First-principles data

- monoclinic Fe2IrAu (C2/m): DFT-PBEsol density of states within about 0.4 eV of the Fermi energy 0.872 states/eV per atom, spin polarisation in the vicinity of the Fermi level -18.65 %, highest Gamma-point phonon wavenumber of the calculated cell 249.1 cm^-1, highest spin magnetic moment among all atomic sites 2.831 μB
- MgScCo4 (F-43m): DFT (LDA) density of states within about 0.4 eV of the Fermi energy 1.305 states/eV per atom, spin polarisation in the vicinity of the Fermi level -46.74 %, highest spin magnetic moment among all atomic sites 1.121 μB
- monoclinic VTeSe (P2/m): r2SCAN+D3(BJ) density of states within about 0.4 eV of the Fermi energy 0.566 states/eV per atom, spin polarisation in the vicinity of the Fermi level 70.03 %, highest Gamma-point phonon wavenumber of the calculated cell 289.1 cm^-1, highest spin magnetic moment among all atomic sites 1.476 μB
- Sc4AsSb2Bi (P2/m): DFT-r2SCAN density of states within about 0.4 eV of the Fermi energy 0.169 states/eV per atom
- BaSr3Ni4Si4 (I4mm): DFT-PBEsol density of states within about 0.4 eV of the Fermi energy 0.691 states/eV per atom, modulus of rigidity (Hill average) 20.03 GPa, Young's modulus (Voigt–Reuss–Hill average) 48.67 GPa, highest Gamma-point phonon wavenumber of the calculated cell 360.7 cm^-1, energy relative to the composition-weighted average of BaNiSi and SrNiSi in their P4/nmm forms -0.062 meV/atom, Poisson's ratio (Voigt–Reuss–Hill average) 0.215
- tetragonal CaHfZrIr2 (I-4m2): DFT-PBEsol density of states within about 0.4 eV of the Fermi energy 0.625 states/eV per atom, highest Gamma-point phonon wavenumber of the calculated cell 244.8 cm^-1, energy relative to the composition-weighted average of CaHf2Ir2 and CaZr2Ir2 in their I4/mmm forms 0.942 meV/atom
- monoclinic WF5 (C2/c), +2.4% (001) biaxial strain, out-of-plane dimension fixed: r2SCAN+rVV10 density of states within about 0.4 eV of the Fermi energy 0.542 states/eV per atom, E(ε) − E(0) 1.793 meV/atom, average in-plane normal stress (+ tensile, − compressive) 0.812 GPa
- orthorhombic Co2Al2SiGe (Imma): HISS density of states within about 0.4 eV of the Fermi energy 0.213 states/eV per atom, spin polarisation in the vicinity of the Fermi level 14.94 %, highest spin magnetic moment among all atomic sites 0.826 μB
- monoclinic TaPt5 (P2/m): r2SCAN+rVV10 density of states within about 0.4 eV of the Fermi energy 0.682 states/eV per atom
- cubic Y6InBiC2 (Fm-3m): DFT-HSE06 density of states within about 0.4 eV of the Fermi energy 0.390 states/eV per atom, modulus of rigidity (Hill average) 65.53 GPa, Young's modulus (Voigt–Reuss–Hill average) 155.6 GPa, elastic modulus C11 180.6 GPa, elastic modulus C12 34.06 GPa, elastic modulus C44 60.82 GPa
- Rh3Cu6InSn2 (C2/m), +3% shear strain between [010] and [100]: DFT-HSE06 density of states within about 0.4 eV of the Fermi energy 0.323 states/eV per atom, E(ε) − E(0) 2.387 meV/atom, τ 1.758 GPa
- orthorhombic LiMgLaPd2 (F222): HSE03 density of states within about 0.4 eV of the Fermi energy 0.411 states/eV per atom, highest Gamma-point phonon wavenumber of the calculated cell 374.9 cm^-1
- triclinic HfZrTiTe5S (P1): rVV10 density of states within about 0.4 eV of the Fermi energy 0.456 states/eV per atom, highest Gamma-point phonon wavenumber of the calculated cell 272.7 cm^-1, energy relative to the composition-weighted average of HfZrTiS6 and HfZrTiTe6 in their P312 forms 10.35 meV/atom
- monoclinic YSc3Al4Pb4 (Cm): DFT (LDA) density of states within about 0.4 eV of the Fermi energy 0.464 states/eV per atom
- rhombohedral Pt6SnPb5 (R32), biaxially strained by -2.25% in the (0001) plane: DFT-r2SCAN density of states within about 0.4 eV of the Fermi energy 0.432 states/eV per atom, E(ε) − E(0) 14.68 meV/atom, average in-plane normal stress (+ tensile, − compressive) -4.808 GPa
- Nb3Ru6Mn2Fe (Immm): DFT-PBEsol (remark: doubtful: the average over energy may be far from the value at the Fermi level itself, and can even change the other way) density of states within about 0.4 eV of the Fermi energy 0.753 states/eV per atom
- Pt3RhCu2Al6 (I4mm), +2% biaxial strain in the (001) plane, other dimensions held: DFT-r2SCAN density of states within about 0.4 eV of the Fermi energy 0.333 states/eV per atom, E(ε) − E(0) 11.91 meV/atom, average in-plane normal stress (+ tensile, − compressive) 6.732 GPa
- orthorhombic Zr2FeRh (Cmmm): OFR2 density of states within about 0.4 eV of the Fermi energy 0.683 states/eV per atom, spin polarisation in the vicinity of the Fermi level 26.67 %, highest spin magnetic moment among all atomic sites 1.356 μB
- tetragonal SrAgF4 (I4/mcm): SCAN+rVV10 density of states within about 0.4 eV of the Fermi energy 0.452 states/eV per atom
- orthorhombic Pd2AuZn (Cmmm): vdW-DF3-opt1 density of states within about 0.4 eV of the Fermi energy 0.284 states/eV per atom
- Ga6N2P2SbAs (P1), on the lattice of Al6N2P2SbAs: DFT-r2SCAN density of states within about 0.4 eV of the Fermi energy 0.044 states/eV per atom
- tetragonal Nb2Se (P4/nmm): optB88-vdW density of states within about 0.4 eV of the Fermi energy 0.594 states/eV per atom
- cubic Cu3Ge (Pm-3m): r2SCAN+SOC density of states within about 0.4 eV of the Fermi energy 0.295 states/eV per atom
- monoclinic Zr2PdSi2 (C2/m): DFT-HSE06 density of states within about 0.4 eV of the Fermi energy 0.455 states/eV per atom
- cubic MoSe2 (Pa-3): DFT-r2SCAN density of states within about 0.4 eV of the Fermi energy 0.128 states/eV per atom, spin polarisation in the vicinity of the Fermi level -60.12 %, highest Gamma-point phonon wavenumber of the calculated cell 212.1 cm^-1, highest spin magnetic moment among all atomic sites 2.055 μB
- hexagonal Ba4CuAu3 (P-6m2): DFT-HSE06 density of states within about 0.4 eV of the Fermi energy 0.607 states/eV per atom, highest Gamma-point phonon wavenumber of the calculated cell 117.1 cm^-1, energy relative to the composition-weighted average of BaCu and BaAu in their P63/mmc forms -15.55 meV/atom
- rhombohedral Y3ScC2 (R-3m): DFT-r2SCAN density of states within about 0.4 eV of the Fermi energy 0.702 states/eV per atom, highest Gamma-point phonon wavenumber of the calculated cell 526.8 cm^-1, energy relative to the composition-weighted average of Y2C and Sc2C in their R-3m forms 20.05 meV/atom
- rhombohedral Mg3Cu4S5Se2 (R3m): DFT (LDA) density of states within about 0.4 eV of the Fermi energy 0.717 states/eV per atom
- Ba3Sc2ZrS9 (P-3m1): DFT-r2SCAN density of states within about 0.4 eV of the Fermi energy 0.551 states/eV per atom, highest Gamma-point phonon wavenumber of the calculated cell 417.6 cm^-1
- Ge11Sn5 (P3m1): DFT-PBEsol density of states within about 0.4 eV of the Fermi energy 0.182 states/eV per atom
- La3P2S (C2/m): AM05 density of states within about 0.4 eV of the Fermi energy 0.313 states/eV per atom
- HfV4Se10 (P-3m1): DFT-PBEsol density of states within about 0.4 eV of the Fermi energy 0.648 states/eV per atom, spin polarisation in the vicinity of the Fermi level 58.07 %, highest spin magnetic moment among all atomic sites 1.409 μB